ZrO2:(Y,Ta) in the polar Pca2₁ phase, on 12.5% and 12.5% of cation sites respectively, fully relaxed, single Zr24Y4Ta4O64 SQS by HSE → mean strain-clamped static permittivity, electronic plus ionic 26.3, ε_a at fixed strain (static, long axis) 21.7, strain-clamped static dielectric constant ε_bb 28.6, κ along the polar axis c (static, fixed strain) 28.6